Calculated properties

r²SCAN predicts that CdCs2Cl3I (I4mm, no. 107) (remark: doubtful: two programs disagree under PBEsol) has a directionally averaged hole effective mass (harmonic mean) of 2.053 m_e.
TASK gives Si3Ge2Sn (Imm2, no. 44) a calculated minimum direct band gap of 0.736 eV.
r²SCAN predicts that V3GeS8 (Immm, no. 71) has a ρ of 3.595 g/cm³, an average nearest-neighbour interatomic distance of 2.327 angstrom, a lattice parameter a of 6.966 angstrom, a lattice parameter b of 7.920 angstrom, a cell length c of 8.070 angstrom and an average bond length from V to its 6 closest atoms of 2.359 angstrom.
optB88-vdW predicts that Cd2HgS2Se (R3m, no. 160) has an E_f of -0.51 eV/atom.
r²SCAN gives Cu2CoPbO4 (P4/mmm, no. 123) a calculated energy band gap of 0.00 eV.
PBEsol predicts that Li4CaAs2 (R-3m) has a compression modulus of 42 GPa.
HSE06 predicts that Cu3HfS4 (P-43m, no. 215) has an average volume per atom of 22.5 Å³ per atom.
PBEsol+DMFT gives GaMo2C (R3m, no. 160) a largest persistent d-electron local moment in the paramagnet of 0.089 μ_B, a largest instantaneous d-electron local moment of 1.749 μ_B and a quasiparticle mass renormalization of 1.101.
PET-OMAD-S (machine-learned potential) predicts that La4Se3S (Pm-3m, no. 221) has a compression modulus of 74 GPa.
PBEsol gives Ni6Zr2HfSc3 (C2/m, no. 12) an average volume per atom of 15.5 Å³ per atom.
GAM predicts that Ge7Si3C4 (R3m, no. 160) has a density of states N(E) averaged over approximately E_F ± 0.4 eV of 0.125 states/eV per atom.
PBEsol predicts that NbTaB4 (Pmma, no. 51) (2 + 2 superlattice) has a density of states N(E) averaged over approximately E_F ± 0.4 eV of 0.315 states/eV per atom, a VRH shear modulus G of 219.1 GPa, an isotropic Young's modulus in the Voigt–Reuss–Hill (VRH) scheme of 532.4 GPa, a Poisson's ratio (Voigt–Reuss–Hill average) of 0.215, an aggregate compressional wave velocity V_P of 7.892 km/s and an isotropic aggregate V_S of 4.756 km/s.